Calculated properties

## CsCl-type RbCl, -0.5% biaxial strain in the (110) plane
PBEsol results
me*: 0.36 m_e
measured: unstrained RbCl (Fm-3m): electron mass 1.03 m_e (polaron mass, cyclotron resonance)

## N2 Si1 Zn1 [#166]
PBE+D3 results
me*: 0.43 m_e

## Al1 In3 N4 [#6], -3% biaxial strain in the (001) plane
PBEsol+D3(BJ) results
me*: 0.09 m_e

## O8 Si3 Ti1 [#12], +2.25% biaxial strain in the (010) plane
PBE results
remark: doubtful
me*: 2.26 m_e

## Ge5 N8 Sn1 [#6]
PBE results
me*: 0.20 m_e

## Cs2SnBr4Cl2 [I4/mmm]
AM05 results
me*: 0.49 m_e

## Al5 In1 P6 [#157]
PBE results
remark: doubtful
me*: 0.34 m_e

## Hf1 O6 Sr2 Zr1 [#127]
PBEsol results
me*: 0.68 m_e

## Al1 Ga1 N4 Sc2 [#12]
PBE results
remark: doubtful
me*: 0.45 m_e

## Sc2InGaO6 [P-6m2]
PBEsol results
me*: 0.39 m_e

## Sc2InAlO6 [R3]
MS2 results
me*: 0.48 m_e

## O3 Si1 Zn1 [#8], -1% uniaxial strain along [001]
PBEsol results
me*: 0.31 m_e

## tetragonal PbTiO3, at 16 GPa
PBE results
remark: doubtful
me*: 0.68 m_e

## O6 Pb1 Sb2 [#162], +0.8% biaxial strain in the (10-10) plane
r2SCAN results
me*: 0.41 m_e

## GaIn3O6 [Cm]
LDA results
me*: 0.15 m_e

## Hf3 S8 Ti1 [#164]
rVV10 results
remark: doubtful
me*: 1.17 m_e

## Ge8 Si7 Sn1 [#8], +1.2% biaxial strain in the (100) plane
LDA results
remark: doubtful: the gap is so narrow that the bands may be inverted
me*: 0.12 m_e

## Cd1 Mg1 O4 Zn2 [#6], +1.6% biaxial strain in the (001) plane
PBE results
me*: 0.16 m_e

## wurtzite AlSb [#186]
optB88-vdW results
me*: 0.15 m_e
measured: AlSb (F-43m): electron mass 0.39 m_e (300 K)

## AlB3N4 [Imm2], at 3 GPa
r2SCAN results
remark: doubtful
me*: 0.83 m_e

## baddeleyite-type NbNO [#14], +3% biaxial strain in the (001) plane, other dimensions held
PBEsol results
remark: doubtful
me*: 0.76 m_e

## Ga1 La2 O6 Sc1 [#123]
PBEsol results
me*: 0.60 m_e

## O6 Sn1 Sr2 Ti1 [#225]
PBEsol results
remark: doubtful: the result may have an error that comes from the set-up or the analysis
me*: 2.93 m_e

## YScIn2N4 [Imma], Imma order with 62% unlike pairs
PBEsol results
remark: doubtful: the gap is so narrow that the bands may be inverted
me*: 0.10 m_e

## WMoSe4 [Pmma]
LDA results
remark: doubtful
me*: 0.67 m_e

## O5 Sb1 Ta1 [#38]
PBEsol results
me*: 0.47 m_e

## In1 O3 Sc1 [#161]
LDA results
me*: 0.40 m_e

## Ba1 I2 Lu1 P1 [#187], at 6 GPa
r2SCAN results
me*: 1.21 m_e

## Mo1 S3 Se3 W2, isolated sheet, +2% biaxial strain in its plane
GFN1-xTB (tight binding) results
me*: 0.49 m_e

## Hf1 S3 Se3 Sn2 [#156]
rev-vdW-DF2 results
me*: 0.46 m_e

## Cd7 Se8 Zn1 [#156]
PBEsol results
me*: 0.05 m_e

## In5AlP6 [P-4m2]
SCAN results
me*: 0.10 m_e